With vdW-DF-C09, we obtain for MnNbBr6 in P-31m, no. 162 (remark: doubtful) an electronic density of states near the Fermi level (within about 0.4 eV) of 0.348 states/eV per atom and a near-E_F spin polarization of -34.78 %. Calculations on Si7C in Cm, no. 8 with LDA yield an electronic density of states near the Fermi level (within about 0.4 eV) of 0.095 states/eV per atom. With GGA-PBEsol, we obtain for an I dopant on a Te site (I(Te)) in NiAs-type CrTe (16.7% I doping) an electronic density of states near the Fermi level (within about 0.4 eV) of 0.672 states/eV per atom, a near-E_F spin polarization of 35.64 %, a total spin magnetic moment of the cell of 22.11 μB and a maximum site-projected spin moment of 3.423 μB. Calculations on C substituting for N (next to 3 Hf and 3 Zr) in HfZrN2 in C2/m (12.5% C) with r²SCAN yield an electronic density of states near the Fermi level (within about 0.4 eV) of 0.277 states/eV per atom. With WC, we obtain for neutral antisite Cr on the Ni sublattice (Cr(Ni)) in NiCr2O4 in Fd-3m, no. 227 (calculated in a cell of 28 atoms) an electronic density of states near the Fermi level (within about 0.4 eV) of 0.543 states/eV per atom, a near-E_F spin polarization of 48.95 %, a total spin magnetic moment of the cell of 14.32 μB and a maximum site-projected spin moment of 3.123 μB. Calculations on Al9In3S14 in Pm, no. 6 with r²SCAN yield an electronic density of states near the Fermi level (within about 0.4 eV) of 0.148 states/eV per atom. Calculations on GeSi2C2Sn in I-4m2, no. 119 with GGA-PBEsol yield an electronic density of states near the Fermi level (within about 0.4 eV) of 0.167 states/eV per atom. With r²SCAN, we obtain for a Zn dopant on a Ga site (Zn(Ga)) in PtHg2GaPb2 in R-3m, no. 166 (substituted fraction x = 1/4) an electronic density of states near the Fermi level (within about 0.4 eV) of 0.352 states/eV per atom. Calculations on a sheet of MoReS4 with LDA yield an electronic density of states near the Fermi level (within about 0.4 eV) of 0.402 states/eV per atom. Calculations on Pt2Ga3 in P-3m1 with GGA-PBEsol yield an electronic density of states near the Fermi level (within about 0.4 eV) of 0.224 states/eV per atom. With GGA-PBEsol, we obtain for a neutral Co-on-Al antisite (site 4 of 4) in CoAl7 in P-6m2 (32-atom cell) an electronic density of states near the Fermi level (within about 0.4 eV) of 0.500 states/eV per atom, a near-E_F spin polarization of -4.67 % and a maximum site-projected spin moment of 0.374 μB. With r2SCAN+D3(BJ), we obtain for PtSeS in P3m1, no. 156 an electronic density of states near the Fermi level (within about 0.4 eV) of 0.086 states/eV per atom. Calculations on an As dopant on a Sn site (As(Sn)) in SnGe5 in C2/m, no. 12 (16.7% As doping) with GGA-PBEsol yield an electronic density of states near the Fermi level (within about 0.4 eV) of 0.123 states/eV per atom. Calculations on a Hf dopant on a Na site (Hf(Na)) in NaAu2 in Fd-3m, no. 227 (substituted fraction x = 1/8) with optB86b-vdW yield an electronic density of states near the Fermi level (within about 0.4 eV) of 0.375 states/eV per atom. With GGA-PBE, we obtain for a Ge dopant on a Si site (Ge(Si)) (next to 1 Mo, 6 Si, 4 Ti and 1 W) in Ti2WMoSi4 in Pmm2, no. 25 ((001) biaxial strain ε_∥ = +1.5% (ordered-cell indexing), 6.25% Ge) an electronic density of states near the Fermi level (within about 0.4 eV) of 0.447 states/eV per atom. With r²SCAN, we obtain for TiSe in P63/mmc, no. 194 an electronic density of states near the Fermi level (within about 0.4 eV) of 0.577 states/eV per atom. With PW91, we obtain for Nb2SC MAX phase an electronic density of states near the Fermi level (within about 0.4 eV) of 0.439 states/eV per atom. Calculations on Ti2OSSe in P-6m2, no. 187 with vdW-DF-C09 yield an electronic density of states near the Fermi level (within about 0.4 eV) of 0.646 states/eV per atom. Calculations on a neutral Ge vacancy in Co3NiGeSi3 in R3 (32-atom cell) with GGA-PBE yield an electronic density of states near the Fermi level (within about 0.4 eV) of 0.390 states/eV per atom. With LDA, we obtain for SnGe2 in P3m1, no. 156 an electronic density of states near the Fermi level (within about 0.4 eV) of 0.081 states/eV per atom. Calculations on a neutral missing N atom (v(N)) in ZrMoN2 in P-6m2, no. 187 (calculated in a cell of 36 atoms) with GGA-PBE (remark: doubtful: the average over energy may be far from the value at the Fermi level itself, and can even change the other way) yield an electronic density of states near the Fermi level (within about 0.4 eV) of 0.316 states/eV per atom. With r²SCAN, we obtain for NbB2 in Cmmm an electronic density of states near the Fermi level (within about 0.4 eV) of 0.309 states/eV per atom. Calculations on a Sn dopant on an Al site (Sn(Al)) (site 3 of 3) in TiTaAl6 in Cmmm, no. 65 (+1.5% (001) epitaxial strain ({110} in tetragonal indexing), dopant fraction 1/24) with GGA-PBEsol yield an electronic density of states near the Fermi level (within about 0.4 eV) of 0.290 states/eV per atom. Calculations on a S dopant on a N site (S(N)) in Ti2InN MAX phase (substituted fraction x = 1/8) with GGA-PBEsol yield an electronic density of states near the Fermi level (within about 0.4 eV) of 0.540 states/eV per atom.